Computed values

[LDA] CdSSe4 [Pmn2_1], -1.6% uniaxial strain along [100]: hole conductivity effective mass (directional harmonic mean) = 0.416 mₑ
[GGA-PBEsol] perovskite BaZrS3 [Pnma], -1.5% biaxial strain in the (010) plane: hole conductivity effective mass (directional harmonic mean) = 0.425 mₑ, strain energy per atom = 4.842 meV/atom, average of the two in-plane principal stresses (tension taken as positive) = -2.034 GPa
[GGA-PBE] HfO8Ti2Zr [Cm] (remark: doubtful: the cell may not be fully relaxed): hole conductivity effective mass (directional harmonic mean) = 2.748 mₑ
[PBE+D3(BJ)] BiNa2O6Sb [R3], -1% biaxial strain in the (0001) plane (remark: doubtful): hole conductivity effective mass (directional harmonic mean) = 6.107 mₑ
[r²SCAN] AsCaIMg [Pmm2] (remark: doubtful): hole conductivity effective mass (directional harmonic mean) = 1.855 mₑ
[revPBE] orthorhombic tridymite (SiO2) [C2221], +4.5% uniaxial strain along [010] (remark: doubtful): hole conductivity effective mass (directional harmonic mean) = 2.406 mₑ
[GFN1-xTB (tight binding)] TiO2(B) [C2/m], -1.5% biaxial strain in the (001) plane (remark: doubtful): hole conductivity effective mass (directional harmonic mean) = 2.798 mₑ [measured: unstrained TiO2 (anatase, I41/amd): hole mass 0.8 m_e]
[GGA-PBE] Pb2SSe [Fd-3m] (remark: doubtful: the gap is so narrow that the bands may be inverted): hole conductivity effective mass (directional harmonic mean) = 0.105 mₑ
[GGA-PBEsol] O3PbZr [P4mm], +2.4% biaxial strain in the (100) plane (remark: doubtful): hole conductivity effective mass (directional harmonic mean) = 0.557 mₑ
[GGA-PBE] Li2NbO6Ta [R-3]: hole conductivity effective mass (directional harmonic mean) = 1.775 mₑ, Voigt–Reuss–Hill shear modulus = 98.51 GPa, Hill Young's modulus EH = 240.4 GPa, stiffness matrix element C11 = 264.5 GPa, stiffness matrix element C12 = 50.39 GPa
[GGA-PBE] NaCu2Br3 [Cmcm] (remark: doubtful): hole conductivity effective mass (directional harmonic mean) = 2.235 mₑ
[PBEsol+D3] GeO2 [C2/c] (remark: doubtful): hole conductivity effective mass (directional harmonic mean) = 4.180 mₑ
[GGA-PBEsol] Ga3In2P5 [R3m]: hole conductivity effective mass (directional harmonic mean) = 0.180 mₑ
[revPBE] K2SnI6 [P4/mnc] (remark: doubtful): hole conductivity effective mass (directional harmonic mean) = 1.402 mₑ
[GGA-PBE] CsSi [I4_1/acd], +1.5% biaxial strain in the (100) plane: hole conductivity effective mass (directional harmonic mean) = 1.183 mₑ
[optB88-vdW] GaGeO7ScSi [P1], -3% biaxial strain in the (001) plane: hole conductivity effective mass (directional harmonic mean) = 1.534 mₑ